DFT results

Ru substituting for Si at the coincidence interface of Si-terminated CoSi2(111) with Ru(0001), lowest-energy site, 1 solute atom per 0.86 nm², 7:13 coincidence of surface unit cells, 5.2° in-plane rotation, Ru strained by 2% and 2% | r2SCAN (remark: an idealized interface, with no sites tried inside the Ru) | nearest Si neighbour distance from the Ru solute 2.36 Å | nearest Co neighbour distance from the Ru solute 2.62 Å | Q_Bader(Ru solute) -0.88 e | volume of the Voronoi polyhedron around the Ru solute 11.4 Å^3